Simulation summary

gas-phase dissociative electron attachment e⁻ + HfH(NMe2)2 → Hf(NMe2)2 + H⁻
functional: r²SCAN-D4//ωB97X-D3(BJ)
remark: not checked against measurements
thermochemical threshold at 0 K: 2.65 eV

gas-phase abstraction pathway from RuCl₂(CO)₃ + CH₃ to RuCl(CO)₃ + CH₃Cl
functional: ωB97M-V//ωB97X-D3(BJ) (ωB97X-V for some structures)
κ$_{Eck}$ at 100 °C for the highest-lying TS: 1.3
κ$_{Eck}$ at 200 °C for the highest-lying TS: 1.2
κ$_{Eck}$ at 300 °C for the highest-lying TS: 1.1
κ$_{Eck}$ at 400 °C for the highest-lying TS: 1.1

zinc impurity at the CSL Σ9 (114)[1$\bar{1}$0] symmetric tilt boundary in fcc rhodium, area per solute atom of 1.23 nm²
functional: GGA-PBEsol
remark: only its sign in r2SCAN was checked against measurements; the fracture surfaces are metastable
ΔW$_{sep}$ per solute atom (Rice-Wang), as-cleaved solute site, negative for embrittlement: -0.06 eV

am-In$_2$O$_3$, In atom (bonded to 6 O; 2.68 Å from the defect) at interstitial H (charge -1; as a hydroxyl; nearest metals In at 2.6 Å, In at 2.7 Å, In at 2.7 Å, In at 2.9 Å and In at 3.5 Å)
functional: HSE06 on r²SCAN geometries
remark: such values missed their lab check, which had only other elements; a learned potential made the glass; it may ionize in a larger cell; metals trap two of the electrons, and in HSE06 such forms are almost never as stable as charge +1; includes a lasting rearrangement of the glass
C_Q (e²qQ/h) of ¹¹⁵In: 253 MHz

sinoite (disilicon dinitride oxide), substitutional fluorine on the oxygen site neighboring substitutional phosphorus on the silicon site (FO–PSi), charge +1, spin 1/2, about C1 symmetry, nucleus: N with 1 P at 1.64 Å and 2 Si at 1.76 to 1.78 Å, 1.64 Å from the atom with the most spin
functional: PBEsol on HSE06 geometries
¹⁴N isotropic hyperfine coupling constant: 13.5 MHz
axial part b of the ¹⁴N hyperfine interaction (A∥ = a$_{iso}$ + 2b): 7.40 MHz
¹⁴N quadrupole coupling constant e²qQ/h: -2.41 MHz
N↑ − N↓ in the atom's Voronoi cell: 0.135 electrons

ordered Hf$_{0.5}$Zr$_{0.5}$O$_2$ (space group No. 7), substitutional nitrogen on the oxygen site neighboring substitutional scandium on the hafnium site (NO–ScHf), polar orthorhombic phase, Hf and Zr in alternate (001) planes, charge +2, on the O site with 2 Hf at 2.04 to 2.13 Å and 1 Zr at 2.17 Å, atom: O with 1 N at 1.47 Å, 1 Sc at 2.12 Å, 1 Zr at 2.31 Å and 1 Hf at 2.64 Å, 1.5 Å from the defect
functional: r²SCAN
QTAIM atomic charge of O in the ground state: -0.91 e
change in O Bader charge relative to the perfect crystal: 0.41 e

gas-phase dissociation Se(NH2)(OtBu) → Se(NH2) + OtBu
functional: CCSD(T)//ωB97X-D3(BJ)
remark: not checked against measurements
bond cleavage energy at 0 K: 2.40 eV

a-Al$_2$O$_3$/ML-WSe$_2$, O dangling bond (backed by two Al) (charge -1; 1.5 Å into the amorphous Al2O3 from the interface; nearest its centre are O at 0.0 Å, Al at 1.7 Å and Al at 1.7 Å) in a stack
functional: PBEsol on HSE06+D3(BJ) geometries
remark: atoms' shifts narrowly missed their lab check; one small model of the interface
change in initial-state Se 3d binding energy caused by the defect at one atom 3.4 Å from its centre: -0.45 eV
change in initial-state Se 3d binding energy caused by the defect at one atom 3.5 Å from its centre: -0.36 eV
change in initial-state Al 2p binding energy caused by the defect at one atom 3.6 Å from its centre: -0.32 eV

bare (100) facet of MgO, ligand transfer O* + CF4 → O-CF3* + F*, which hands F to a top Mg atom (originally bonded to 5 O), in-plane supercell area: 1.41 nm2
functional: r²SCAN+rVV10
remark: not checked against measurements
pre-reaction adsorption energy, negative for a bound state: -0.27 eV
energy of the product relative to the separated reactants: -0.64 eV

substitutional Mg at the Σ5(310)[001] symmetric tilt grain boundary in fcc Cu, one magnesium atom for every 0.20 nm² of grain boundary, elongated normal to it at 0 K with transverse dimensions constrained, 40-site bicrystal of least width 3.6 Å, boundaries separated by 12 Å, strain based on the clean bicrystal's length, positive values tensile
functional: GGA-PBEsol
tensile stress at 0% strain: -2.3 GPa
tensile stress at 3% strain: 3.2 GPa
tensile stress at 6% strain: 7.5 GPa
tensile stress at 9% strain: 11.3 GPa
tensile stress at 12% strain: 14.1 GPa
tensile stress at 15% strain: 15.7 GPa

monoclinic ZrO2 (space group P21/c), Pd on Zr's site, net spin 1 μB at charge +1 and 0 μB at charge 0
functional: HISS
remark: the same atoms are lower as another defect; the host also self-traps holes; such values missed their lab check
vertical excitation energy from the VBM to the defect level, initial charge state +1: 2.33 eV

GaN (gallium nitride), substitutional magnesium on the gallium site neighboring a vacant gallium site (MgGa–VGa), total spin moment of 1 μB in the +1 charge state and 0 μB in the 0 charge state
functional: DD-r²SCAN
remark: such values missed their lab check
full width at half maximum of the emission band at 0 K for electron capture at charge +1: 0.43 eV

gallium zinc oxide (amorphous, 2 Ga per 1 Zn), O atom (of a hydroxyl; neighbours Ga at 1.88 Å (which has 5 O), Zn at 1.90 Å (4 O); H at 0.989 Å; 0.99 Å from the defect) at interstitial H (charge +1; as a hydroxyl; nearest metals Ga at 2.4 Å, Zn at 2.5 Å, Zn at 2.6 Å, Ga at 2.7 Å and Ga at 3.0 Å)
functional: r²SCAN with a full core hole
remark: such values missed their lab check; a learned potential made the glass; includes a lasting rearrangement of the glass
E$_{onset}$(with defect) − E$_{onset}$(without defect) for the same atom's O K-edge absorption: 1.43 eV
O K-edge XAS centroid shift vs. the same atom in the defect-free structure: 1.17 eV

reaction TiCpCl3* + SiH3* → TiCpCl2* + SiH3Cl* on Si-terminated C49-TiSi2(021) (axes a < c < b)
functional: optB88-vdW//rev-vdW-DF2
remark: this method puts whole depositions too far uphill; an adsorbed state has a lower form, perhaps behind a barrier; the surface itself rearranges
reaction energy E$_{rxn}$, non-interacting separate adsorbates: -0.65 eV

Al-N bond breaking by OH⁻(aq) in AlN modeled as an AlCl₂(H₂O)-NHAl(OH)₂(H₂O) cluster, 3 more waters included explicitly, 1 mol dm⁻³ etchant, proceeds by hydrolysis
functional: r²SCAN-D4/SMD//B3LYP-D4
remark: this method missed its lab check; the metal has fewer neighbors than in many solids, so may react far more easily than its film; the metal may hold too few waters; ωB97M-V's barriers on metals are below measured ones; forms with a further bridge, which can be much lower, were left out
Δ‡G at 25 °C (greatest increase from the reactants or any preceding local minimum): 37.2 kJ mol⁻¹
log10(k$_{Eyring}$/s⁻¹) per bond at 25 °C with 1 mol/L etchant: 6.3

film of HfO$_2$ on SiO$_2$-covered Si(110), O atom (bonded to 4 Hf at 2.03 to 2.77 Å; 2.6 Å from the defect's centre; 1.1 Å into the amorphous HfO2 from the SiO2/HfO2 interface nearest the channel's upper face) at an O vacancy (charge 0; 1.5 Å into the amorphous HfO2 from the SiO2/HfO2 interface nearest the channel's upper face) in a stack
functional: r²SCAN ΔSCF on HSE06 geometries
remark: atoms' shifts narrowly missed their lab check; one small model of the interface; includes this model's interface dipole
ΔBE of O 1s (reference: mean line inside the a-SiO$_2$ on top of the channel, defect absent): -1.27 eV

near-interfacial V_Si center in a Si$_2$N$_2$O-on-Si(001) stack, 0.9 Å into the Si from interface 2, at a site bonded to 1 N + 1 O + 2 Si
functional: TASK
remark: one site in one model; one charge is only metastable; includes a wider rearrangement of the stack; the carrier is trapped on other atoms nearby; the same calculation in HSE06 missed its lab check
(-1/-2) charge transition level above the Si VBM: 1.08 eV

rutile tin dioxide, substitutional carbon on the oxygen site (CO), charge +3, spin 1/2, about C1 symmetry, nucleus: Sn with 4 O at 1.96 to 2.12 Å and 1 C at 2.18 Å, 2.18 Å from the atom with the most spin
functional: DD-PBE0 on HSE06 geometries
remark: this charge is never the stable one; a lower, rearranged state exists; the isotropic part lacks core polarization
Fermi contact term of the ¹¹⁹Sn hyperfine interaction: -2633 MHz
axial component b of the tin-119 hyperfine tensor (A∥ = A$_{iso}$ + 2b): -82.5 MHz

C on N's site with added H near the interface of SiO2 on the polar faces of GaN, 3.9 Å from the SiO$_2$/Ga-face GaN(0001) interface (interface 1), on the GaN side
functional: HISS
remark: one site in one model; shallow levels aren't counted
equilibrium trap charge state with the Fermi level at E$_v$ of GaN: 1 e
stable charge q at the GaN conduction-band edge Fermi level position: 0.00 e

amorphous In-Ga-Zn oxide (In:Ga:Zn = 3:1:2), O atom (bonded to 3 In and 1 Zn; to 2 In and 1 Zn without the defect; 2.74 Å from the defect) at interstitial H (charge +1; as a hydroxyl; nearest metals Zn at 2.5 Å, In at 2.5 Å, In at 2.8 Å, In at 2.9 Å and Ga at 2.9 Å)
functional: LAK on r²SCAN geometries
remark: such values missed their lab check; a learned potential made the glass; the sign means little, as η is near 1
NQCC C_Q for ¹⁷O: -3.05 MHz

ZrSiO4 (space group I41/amd), vacancy of O next to a vacancy of Si, charge -3, spin 1/2, about Cs symmetry, nucleus: Zr with 7 O at 2.14 to 2.30 Å, with the most spin
functional: PBEsol on HSE06 geometries
remark: hardly checked against measurements for such a metal; much of the isotropic part may be the PAW potential's error; the isotropic part is numerically unsure by about 3 MHz; the orbital term is left out, and may be large; the isotropic part lacks core polarization
⁹¹Zr isotropic hyperfine coupling constant: -88.2 MHz

•N≡Ga2Al dangling bond with the N replaced by Se, near the interface of Si$_3$N$_4$ on polar-face Al$_{0.25}$Ga$_{0.75}$N, 1.1 Å from the Si$_3$N$_4$/N-face Al$_{0.25}$Ga$_{0.75}$N(000$\bar{1}$) interface (interface 2), on the Al$_{0.25}$Ga$_{0.75}$N side
functional: HSE06
remark: one site in one model
total spin moment in charge state -1: 1 μ_B
length of the shortest bond formed by the Se atom, with Ga, charge state -1: 2.364 Å
IAO-based partial atomic charge on Se at total charge -1: -0.12 e
Hirshfeld spin population of the most spin-polarized atom, Si, charge state -1: 0.52 μ_B

NiSi2 (space group Fm-3m), N migration by the interstitial mechanism, under 1 bar each of NH3 and H2, as if the solution stayed dilute and no compound formed
functional: r²SCAN+rVV10 + harmonic transition-state theory on rescaled r²SCAN geometries and vibrations
remark: not checked against measurements
log10 P (permeability in atoms/m/s, T = 100 °C): -8.9
log10 P (permeability in atoms/m/s, T = 400 °C): 6.2
log10 P (permeability in atoms/m/s, T = 800 °C): 13.1

O vacancy near the amorphous La$_2$O$_3$/amorphous SiO$_2$ interface, layer: amorphous SiO$_2$, distance from interface 2: 4.6 Å, bonded atoms: 2 Si
functional: TASK
remark: one site in one model; the defect moves or rebonds away from this site; not converged with the cell's size; an unsure charge correction; the same calculation in HSE06 missed its lab check
trap energy E$_T$ − E$_V$ for the +2/0 transition, with respect to the a-La$_2$O$_3$ valence band: 2.75 eV

gallium-doped ZrO$_2$ in the polar Pca2_1 phase, Ga on 6.25% of cation sites with compensating V_O on 1.56% of O sites, -1% biaxially strained (001) film, disorder represented by a single Zr$_{30}$Ga$_2$O$_{63}$ SQS, concerted polarization flip, polar and spacer layers exchanging roles
functional: r²SCAN+rVV10
remark: this method missed its lab check; real films switch at far lower fields
intrinsic coercive field for forward switching, from the steepest slope of the energy path: 6.8 MV/cm
intrinsic switching field from the maximum slope of the energy path, backward: 3.7 MV/cm

Si$_2$CN$_4$ (silicon carbodiimide nitride) (space group No. 41), substitutional zinc on the silicon site (ZnSi)
functional: HSE06
remark: this charge state isn't settled
nearest-neighbour distance d$_{NN}$ of Zn (neighbour: N), charge -4: 1.94 Å
off-center displacement of Zn (charge state -4): 0.17 Å

hafnon (hafnium silicate), substitutional boron on the silicon site neighboring substitutional yttrium on the hafnium site (BSi–YHf), charge -1, spin 1/2, about Cs symmetry, nucleus: Si with 4 O at 1.62 to 1.63 Å, 4.84 Å from the atom with the most spin
functional: r²SCAN on HSE06 geometries
N↑ − N↓ in the atom's Voronoi cell: 0.000 electrons

Sn_In with added F near the a-HfO$_2$/a-In$_2$O$_3$ interface, 3.0 Å from interface 1 on the amorphous In$_2$O$_3$ side
functional: r²SCAN
remark: one site in one model; includes a wider rearrangement of the stack; not checked against measurements
dissociation energy for release of a free F atom, E$_F$ = E$_{VBM}$ of a-In$_2$O$_3$: 1.84 eV

W (space group Im-3m), solute Ru on the (110) surface, unreconstructed, with the step along [1-11], on the vicinal (5 4 -1) surface with terraces 11.6 Å wide, one Ru per 8.2 Å of step, with Ru in place of a step-edge W atom
functional: GGA-PBEsol
remark: converged only to about 0.04 eV
ΔΦ relative to the clean surface: -0.01 eV

clean Au(111), ordered monolayer of the carboxylic acid C8H8O2 (R-COOH → RCOO* + ½ H2, R = benzyl), molecular coverage 3.92 nm⁻², 2 per periodic cell
functional: BEEF-vdW on rev-vdW-DF2 geometries
remark: this kind of calculation missed its lab check; such changes were mostly too negative; without the herringbone reconstruction
work function shift ΔΦ on coating: -0.40 eV

hydroxylated monoclinic HfO$_2$ ($\bar{1}$11) with terminal and bridging OH densities of 2.3 and 2.3 nm⁻², one impact of a neutral 25 eV Ar atom, perpendicular incidence, path 0.89 Å from one O lying 1.8 Å below the top and 1.97 Å from a second O lying 1.3 Å below the top, slab temperature 0 K, depths referenced to the highest host atom, positive downward
functional: r²SCAN molecular dynamics
remark: the total energy wasn't well conserved; one trajectory, not a mean
E$_k$(slab) after 1.2 fs: 0.00 eV
E$_k$(slab) after 7.1 fs: 0.00 eV
E$_k$(slab) after 13 fs: 0.00 eV
E$_k$(slab) after 18.9 fs: 0.04 eV
E$_k$(slab) after 26.3 fs: 1.68 eV
E$_k$(slab) after 33.4 fs: 7.33 eV

hydroxylated α-Al2O3(0001), with 15.3 bridging OH per nm², band of the O-H stretch of hydrogen-bonded OH bonded to two Al (2 modes per cell) at the reacting site before the step O-H* + (O)2MoF4* → (O)3MoF3* + HF (earlier: MoF6 binds at O-H and loses F as HF, then the grafted group loses F as HF to another O-H), 1.4 nm² cell
functional: r²SCAN+rVV10
remark: such values missed their lab check in r2SCAN+rVV10
harmonic freq. (intensity-weighted avg.): 3652 1/cm
harmonic band position after H → D exchange: 2660 1/cm